{"compound": "ZrPt₃Se₅Te₃", "space_group": "P3m1", "method": "DFT (LDA)", "density of states within about 0.4 eV of the Fermi level [states/eV per atom]": 0.357}
{"compound": "wolframite-type scandium orthotantalate", "system": "substitutional Hf on the Sc site, 1 out of 4", "method": "DFT-HSE06", "remark": "doubtful: it includes the strain energy of another functional's geometry", "substitution energy [eV]": 1.99}
{"compound": "BaCu2Sb2", "space_group": "P4/nmm", "system": "(100) surface, 9.3 Å film", "method": "HISS", "calculated band gap [eV]": 0.00}
{"compound": "SnGe5", "space_group": "P-3m1", "system": "neutral Ge vacancy (site 3 of 5), 36-atom cell, Sn-rich", "method": "DFT-r2SCAN", "remark": "doubtful", "defect formation energy [eV]": 2.32}
{"compound": "Mg₂Rh₃In", "space_group": "P4/mmm", "system": "(110)-oriented surface, 4.4 Å thick film", "method": "SCAN+rVV10", "remark": "doubtful: it includes the strain energy of another functional's geometry", "surface energy [J/m2]": 1.80}
{"compound": "Sc₃Pt₂Ag₃", "space_group": "P6̄2m", "system": "(101̄0)-oriented surface, 6.3 Å thick film", "method": "rev-vdW-DF2", "work function [eV]": 3.80}
{"compound": "Sr₂Zn₆Sn₃", "space_group": "P31m", "method": "rMS-RPBEl", "density of states within about 0.4 eV of the Fermi level [states/eV per atom]": 0.239}
{"compound": "TiO", "space_group": "Fm-3m", "method": "MACE-MPA-0 (machine-learned potential)", "longitudinal speed of sound in a polycrystal [km/s]": 7.541, "transverse speed of sound in a polycrystal [km/s]": 3.593, "elastic Debye temperature [K]": 564.9, "measured": "Debye temperature = 612 K (cubic)"}